Computed values

- gaseous SbFCl⁻, singlet, anion of: chlorofluoroantimony: ωB97X-D3(BJ) (remark: a ground state's spin is unsure) d(Sb–F) 1.988 Å, d(Sb–Cl) 2.444 Å, θ(Cl–Sb–F) 95 °